First-principles data

Formula & System & Theory & Remark & Result \\
\hline
a-SiO2 (4.1 Si-CH3/nm²) & reaction MoCl5 → MoCl4* + Cl* (opening one of the surface's Si-O bonds), 1.45 nm² cell & r2SCAN+rVV10 & one patch of a glass that a learned potential made; the slab may have a lower form & Mo–O separation at the saddle point for the bond that forms 1.81 Å; Cl–Si separation at the saddle point for the bond that forms 2.07 Å; Mo–Cl separation at the saddle point for the bond that breaks 3.21 Å; O–Si separation at the saddle point for the bond that breaks 2.70 Å; TS imaginary frequency (lower bound) 34 cm-1 \\
Cu2O(100) with 5.6 bridging OH/nm² (model of native copper oxide) & reaction Mo(cht)(CO)3 → Mo(cht)(CO)2* + CO (Mo(cht)(CO)3 = tricarbonyl(cycloheptatriene)molybdenum), 1.43 nm² cell & r2SCAN+rVV10 & - & Mo–O separation at the saddle point for the bond that forms 2.37 Å; Mo–C separation at the saddle point for the bond that breaks 2.70 Å; TS imaginary frequency (lower bound) 78 cm-1; zero-point correction to the activation energy measured from the separated reactants -0.02 eV \\